r²SCAN+rVV10 predicts that a rocksalt-structured SrO/BaO superlattice with (110) interfaces (1/1 cation monolayers per period, no external stress, P4mm phase, a ≤ b in pseudocubic notation) (remark: not checked against measurements; functionals disagree on how polar it is) has a mean polar displacement Δ_Sr along a of 0.000 Å, an avg. Sr polar shift ∥ b of 0.000 Å and an avg. Sr polar shift ∥ c of 0.030 Å.